rVV10 gives Nb_W (next to 6 Se) in ordered W₀.₇₅Mo₀.₂₅Se₀.₇₅Te₁.₂₅ [No. 156] (1 in 9) (remark: doubtful) a total magnetization of the cell of 0.248 μB and a largest local magnetic moment (spin contribution) of 0.059 μB.